DFT results

- wurtzite CoO(0001) with 5.7 bridging OH per nm² (a model of cobalt's native oxide) versus amorphous SiO2 with 4.1 OH per nm², initial uptake of HfCl4 after the inhibitor butanethiol (100 Pa; a layer with a one-molecule gap in each cell wherever it stays), precursor gas at 10 Pa: transition-state theory on optB88-vdW//r2SCAN+rVV10 (no better than guessing on published processes) (remark: r2SCAN+rVV10 missed its lab check on sticking probabilities; first steps on ideal surfaces, not a film's selectivity; one patch of a glass that a learned potential made; the slab has a lower form; this approach missed its lab check on selectivity; this method nearly closes the oxide's gap; uptake on oxidised Co is rough) log10 of the uptake rate on oxidised Co over that on SiO2 at 150 °C -7.3, log10 of the uptake rate on oxidised Co over that on SiO2 at 250 °C -6.8, log10 of the uptake rate on oxidised Co over that on SiO2 at 350 °C -6.4